Computed values

Task: estimate the rev-vdW-DF2//r²SCAN+rVV10 result for the removal of one surface atom as NbO2(g) on O-adsorbed Nb(110) (θ = 6.5 O/nm², initially adsorbate-free surface) (0.92 nm² cell) (remark: not checked against measurements; an upper bound).
Answer: lowest-energy removal cost among the sites examined, any ligands taken off the surface 8.70 eV

Q: What does DD-PBE0 on HSE06 geometries give for Si on C's site next to Ti on Si's site in 4H-SiC (P63mc) (4H polytype, charge +3, spin 1/2, on the quasi-cubic site of C and the quasi-cubic site of Si, about Cs symmetry, nucleus: Si with 3 C at 1.78 to 1.88 Å and 1 Ti at 2.25 Å, 2.25 Å from the atom with the most spin) (remark: the ground state is unsure)?
A: The atomic spin population (Voronoi partitioning) is -0.015 electrons.

Task: estimate the PBEsol on HSE06 geometries result for Hf at the Al position (HfAl) in wurtzite AlN (charge -1, spin 1, about Cs symmetry, nucleus: Hf with 5 N at 2.06 to 2.80 Å, part of the defect and with the most spin) (remark: the ground state is unsure).
Answer: atomic spin population (Voronoi partitioning) 0.613 electrons

Q: What does r²SCAN molecular dynamics give for the recoil ejection of RuCl from the surface of initially adsorbate-free Ru(0001) slab with Cl added at an areal density of 4.0 nm⁻² (kick along the outward normal to the group fragment of 1 Ru and 1 Cl as a whole with ligands that it shared with its neighbours, which has 9 Ru-Ru and 2 Cl-Ru bonds to the surface and whose Ru lies 1.95 Å below the highest atom, 0.76 nm² cell at 0 K, one trajectory after a recoil of 9.425 eV)?
A: The greatest force pulling the fragment of 1 Ru and 1 Cl back is 3.41 eV/Å, the rise of the fragment of 1 Ru and 1 Cl at the greatest force is 0.54 Å, the angle of its flight from the normal (as the fragment of 1 Ru and 1 Cl comes clear) is 4 degrees, the kinetic energy of its lateral motion (as the fragment of 1 Ru and 1 Cl comes clear) is 0.00 eV, the kinetic energy of its rotation and vibration (as the fragment of 1 Ru and 1 Cl comes clear) is 0.37 eV and the kinetic energy of the slab (as the fragment of 1 Ru and 1 Cl comes clear) is 0.25 eV.

Q: What does r²SCAN+rVV10 give for the band of the symmetric Mo-O stretch of O bonded to two Hf and Mo (one mode per cell) at the reacting site after the step O-H* + O-MoO2Cl* → (O)2MoO2* + HCl (earlier: MoO2Cl2 binds at O-H and loses Cl as HCl) on hydroxylated (001)-oriented monoclinic HfO2 surface with 7.6 × 10¹⁴ bridging OH/cm² (1.1 nm² cell) (remark: not checked against measurements; the product may have lower forms)?
A: The infrared band strength per cell for out-of-plane polarisation is 44 km/mol.

Task: estimate the rev-vdW-DF2 result for the surface reaction MoO2(CH3)I(ads) + H(ads) → MoO2I(ads) + CH4(ads) on Mo(111).
Answer: length of the breaking Mo-C bond in the transition state 2.35 angstrom, d_TS(C-H), forming bond 1.59 angstrom, magnitude of the imaginary vibrational wavenumber at the saddle point, slab kept rigid 1015 cm-1, net charge on the adsorbate at the saddle point (Bader partitioning) -1.89 e and change in forward activation energy on including zero-point energy 0.03 eV

Q: What does PBEsol ΔSCF on r²SCAN+rVV10 geometries give for a C atom (bonded to 3 H and N; one of 4 alike) of intact adsorbed SiMe2(NMe2)2 on α-cristobalite SiO2(101) with 4.9 F per nm² (coverage 0.61 per nm²) (remark: its lab check passed, but had no case like this)?
A: The E_B(C 1s) (adsorbate-free surface E_vac = 0, calibrated to one experimental line) is 291.81 eV.

Q: What does DD-PBE0 on HSE06 geometries give for Al at the Zn position paired with Li at the Zn position (AlZn–LiZn) in monoclinic InGaZnO4 (P2/m, no. 10) (Ga and Zn ordered in rows, charge +1, spin 1/2, about C1 symmetry, nucleus: Ga with 5 O at 1.87 to 2.12 Å, 1.92 Å from the atom with the most spin) (remark: the isotropic part lacks core polarization)?
A: The A_iso(⁶⁹Ga) is -81.6 MHz and the axial hyperfine coupling constant b of ⁶⁹Ga (with A∥ = a + 2b) is -1.26 MHz.